DFT-PBEsol predicts that PbAuLiN2 in P-4m2 has a lowest zone-centre optic mode frequency (negative when imaginary) of -92.13 cm⁻¹.
PBE+D3(BJ) predicts that Ga3Au in Fm-3m has an E_f of 0.0 eV atom⁻¹.